Computed values

Compound; Space group; Case; Method; Remark; Result
amorphous In-Zn oxide (In:Zn = 1:2); -; O atom (bonded to 1 In and 3 Zn at 1.92 to 2.10 Å), defect-free, quenched sample 5; HSE06 on r²SCAN geometries; "such values missed their lab check; a learned potential made the glass"; quadrupole coupling C_Q of ¹⁷O -2.83 MHz
reaction Ru(CH2CHCH2)2(cod)* → Ru(CH2CHCH2)(cod)* + CH2CHCH2* on Ru(0001) precovered with 7.5 O per nm²; -; 1.59 nm² cell, cod: 1,5-cyclooctadiene; optB88-vdW//rev-vdW-DF2; "the same calculation in rev-vdW-DF2 missed its lab check on clean surfaces' barriers; the saddle is mainly another motion than the bond's breaking"; activation barrier from the adsorbed reactant 1.14 eV
adsorbed SiH2Cl2 on a hydroxylated α-Al2O3(0001) slab with 5.1 terminal OH and 5.1 bridging OH per square nanometre; -; coverage 0.73 per nm², reacted: split into SiOH3Cl (with OH from the surface, unbound) and Cl (on Al), 1 Si-Cl bond opened; ωB97M-V//r²SCAN+rVV10; "not checked against measurements; other products may be lower"; reactive adsorption energy from the gas (negative if exothermic) -1.23 eV
cyclo-CH(O)CHCHCHCH_ads at the Ir(100) surface; -; -; optB88-vdW//rev-vdW-DF2; the same calculation in rev-vdW-DF2 missed its lab check; formation energy (against H2O(g), CH4(g) and H2(g)) 4.02 eV
gas-phase oxidative addition of HI to MoBr4 to form MoHBr4I; -; -; ωB97X-D3(BJ); a species has a lower, rearranged form; "reaction entropy at 298 K and 1 bar -146.5 J/(mol K); zero-point contribution to the reaction enthalpy 10.2 kJ/mol"
c-BN; -; Be_{i}, at the lowest point of the migration energy curve; hybrid DFT (HSE06); not checked against measurements; isotropic principal value of the elastic dipole (positive if it expands the crystal) (charge +2, Fermi level at the valence band top) 16.3 eV
Σ5 (310)[001] symmetric tilt coincidence-site-lattice boundary in CsCl-type RhAl with Zn occupying the Rh site; -; most open Rh substitutional site, solute coverage 1/0.84 nm⁻²; DFT (r2SCAN); not checked against measurements; segregation energy from a substitutional site in bulk RhAl (negative if bound) -0.96 eV
fragmentation of surface-bound Ni(CH2CHCH2)2 into surface-bound Ni(CH2CHCH2) and CH2CHCH2 on NiAl(110) with Al/Ni termination and a pre-existing Ni adlayer of 22.4 atoms nm⁻²; -; slab area 0.94 × 10⁻¹⁴ cm² per cell; harmonic transition-state theory on RPBE//rev-vdW-DF2; "the surface itself rearranges; the layer rearranges into a higher form than its reference, and a lower one may exist; an adsorbed state may be short-lived; the barrier may be too high, as the path starts above the reactants' lowest state; the saddle has no imaginary mode on a rigid slab; the saddle is mainly another motion than the bond's breaking; may be too fast, as any rise to the separated fragments isn't counted"; "log10 of the forward rate constant in s⁻¹ (200 °C) 6.6; log10 of the forward rate constant in s⁻¹ (300 °C) 7.6; log10 of the forward rate constant in s⁻¹ (400 °C) 8.3"
zinc blende GaP; No. 216; (Cd_{Ga} + O_{P}) complex, charge -1, spin 1/2, about C3v symmetry, nucleus: Ga with 4 P at 2.36 to 2.38 Å, 4.0 Å from the atom with the most spin, mean of 6 alike; r²SCAN on HSE06 geometries; "this charge is never the stable one; probably depends on the cell's size; the isotropic part lacks core polarization; in a test radical the isotropic part was over 25% off the all-electron value"; "isotropic ⁶⁹Ga hyperfine coupling a 119 MHz; axial ⁶⁹Ga hyperfine coupling b (A∥ = a + 2b) 3.04 MHz"
W at the Σ9 symmetric tilt GB in bcc Mo with boundary plane (221) and tilt axis [1-10]; -; substitutional at Mo site, 1.12 solute atoms/nm²; DFT (r2SCAN); the solute's site lies off the boundary plane; "shortest W-Mo distance 2.72 Å; Bader charge of the W solute -0.14 e; expansion normal to the boundary, relative to the clean one 0.00 Å"
monoclinic HfO2; -; (Lu_{Hf} + Ta_{Hf}) complex, most stable configuration of each charge state; hybrid DFT (HSE06); not checked against measurements; "relaxation volume (charge +1, Fermi level at the valence band top) 1.9 Å³; relaxation volume (charge +1, Fermi level at the conduction band bottom) 1.9 Å³"
amorphous indium zinc oxide with an atomic In:Zn ratio of 5:1; -; "O atom (bonded to 3 In and 1 Zn; to 4 In without the defect; 2.57 Å from the defect) at interstitial H (charge -1; as H on metal; nearest metals In at 1.8 Å, In at 2.3 Å, In at 2.5 Å, In at 3.1 Å and In at 3.1 Å)"; HSE06 on r²SCAN geometries; "such values missed their lab check; a learned potential made the glass; usually not the lowest form at this charge; includes a lasting rearrangement of the glass; the sign means little, as η is near 1"; quadrupole coupling C_Q of ¹⁷O 3.51 MHz
adsorbate-free Al(111); -; "band of the symmetric Ru-Al stretch of Al bonded to eight Al and Ru (mixed with the motion of the slab's own bonds; one mode per cell) at the reacting site after the step RuCp2 → Ru(C5H5)* + C5H5*, computational cell 1.1 nm² in area"; DFT (PBEsol); "such values missed their lab check in r2SCAN+rVV10; the product may have lower forms; less sure, as it couples to atoms that were held"; harmonic wavenumber 400 cm-1
MgO; No. 225; (B_{Mg} + Sc_{Mg}) complex, charge -1, spin 1/2, about Cs symmetry, nucleus: O with 1 B at 1.37 Å and 5 Mg at 2.05 to 2.41 Å, 1.37 Å from the atom with the most spin; hybrid DFT (HSE06); -; "isotropic ¹⁷O hyperfine coupling a -8.22 MHz; axial ¹⁷O hyperfine coupling b (A∥ = a + 2b) -13.1 MHz; quadrupole coupling eQVzz/h of ¹⁷O 2.87 MHz; field-gradient asymmetry η 0.32; net spin on the atom (in its Voronoi cell) 0.068 electrons; net s spin on the atom (in its PAW sphere) 0.001 electrons"
α-cristobalite SiO2(101) with 4.9 single silanols per nm²; -; band of the antisymmetric C-H stretch of CH3 bonded to Al (2 modes per cell) at the reacting site after the step O-SiMe3* + AlMe2(OiPr) → O-AlMe(OiPr)* + SiMe4 (earlier: SiMe3(NMe2) binds at O-H and loses NMe2 as HNMe2), 1.6 nm² cell; rev-vdW-DF2; the product may have lower forms; mean length of the stretching bonds 1.104 Å
HfO2/SiO2 bilayer on (001) silicon; -; "O atom (bonded to 2 Si at 1.62 Å with an angle of 147°; 3.4 Å from the defect's centre; 2.5 Å into the amorphous SiO2 from the Si/SiO2 interface at the channel's upper face) at a Si dangling bond (backed by two Si and one O) with added NH2 (charge 0; 0.2 Å into the amorphous SiO2 from the Si/SiO2 interface at the channel's upper face) in a stack"; PBEsol ΔSCF on HSE06 geometries; "atoms' shifts narrowly missed their lab check; one small model of the interface"; "core-level O 1s binding-energy shift (relative to the mean line inside the amorphous SiO2 on the channel's upper face without the defect) 0.11 eV; initial-state part of the O 1s shift (relative to the mean line inside the amorphous SiO2 on the channel's upper face without the defect) 0.14 eV; final-state (screening) part of the O 1s shift (relative to the mean line inside the amorphous SiO2 on the channel's upper face without the defect) -0.03 eV"
intermediate formed when SiH2Cl2 oxidatively adds to RuH2(PF3)3 in the gas phase to afford RuH3(SiHCl2)(PF3)3; -; spin singlet, original and newly formed bonds coexisting; ωB97M-V//ωB97X-D3(BJ); not checked against measurements; enthalpy at 298 K relative to the separated reactants -136.6 kJ/mol
monoclinic ZrO2; No. 14; (Ge_{Zr} + Ti_{Zr}) complex, charge +1, spin 1/2, about C1 symmetry, nucleus: O with 1 Ti at 1.91 Å and 2 Zr at 2.11 to 2.14 Å, 2.57 Å from the atom with the most spin; DD-PBE0 on HSE06 geometries; a lower, rearranged state exists; "isotropic ¹⁷O hyperfine coupling a -4.20 MHz; axial ¹⁷O hyperfine coupling b (A∥ = a + 2b) -3.37 MHz; quadrupole coupling eQVzz/h of ¹⁷O -1.59 MHz; net spin on the atom (in its Voronoi cell) 0.017 electrons"
near-interface H interstitial in Si4O5N2/Si(001); -; depth 1.3 Å in Si (interface 1), bonded to 1 N in charge state +1 and to 1 Si in charge state -1; DFT (r2SCAN); "one site in one model; its depth differs with its charge; the same calculation in HSE06 missed its lab check"; transition level above valence band of Si (+1/-1) 0.72 eV
ZrHfO4; No. 4; Pd_{Zr}, ordered alloy, chemical potentials referenced to the elemental phases; rev-vdW-DF2 with HSE06 band edges; not checked against measurements; "formation energy with Fermi level in mid gap 9.73 eV; most stable charge with Fermi level in mid gap -2 e"
Si0.5Ge0.5(100)-(2×1), with one H on each dimer atom, after adsorbing 6.5 O per nm²; -; removal of one surface atom as Ge(g), 1.23 nm² cell; r²SCAN+rVV10; "not checked against measurements; a rebuilt layer, which a real surface needn't reach; an upper bound; one random arrangement of the alloy"; removal energy (at the easiest site found, with any ligands taken from the surface) 5.88 eV
Ni(CH3C(O)CHC(CH2)O)(acac) adsorbed on Ni/Si-terminated NiSi(010) (axes b < a < c); -; acac: acetylacetonate; optB88-vdW//rev-vdW-DF2; the same calculation in rev-vdW-DF2 missed its lab check; formation energy (against Ni(s), CH4(g), H2O(g) and H2(g)) 6.96 eV
P2O5-SiO2 glass with an atomic ratio Si:P of 8:1 (model composition Si32P4O74); -; reaction P-O + CH3OH → P-OCH3 + H-O of one molecule with one P-O bond, attack on P in one PO4 unit, breaking a representative 1.56 Å bond to the O that bridges 1 P and 1 Si at 144°; PBE0-D3(BJ) on r²SCAN+rVV10 geometries; the glass is a bond-switching model; "calculated gap of the cell at Γ (before the molecule comes) 7.93 eV; calculated gap of the cell at Γ (with the molecule beside it, before it reacts) 6.56 eV; calculated gap of the cell at Γ (in the product) 7.88 eV"
otherwise H-covered Si(110); -; band of the Si-H stretch of SiH bonded to three Si (4 modes per cell) at the reacting site after the step SiCl4(g) → SiCl3* + Cl* (at two bonded surface atoms (bare Si and bare Si)), 1.3 nm² cell; r²SCAN+rVV10; "not checked against measurements; the product may have lower forms"; infrared intensity (per cell, field normal to the surface) 14 km/mol